Q: What does r2SCAN meta-GGA give for Ca5TeSe4 in Immm (0.5 GPa)?
A: The mean atomic volume is 27.1 Å³/atom.

Task: estimate the HSE03 result for Pb3SrO4 in Pm-3m.
Answer: mean atomic volume 17.6 Å³/atom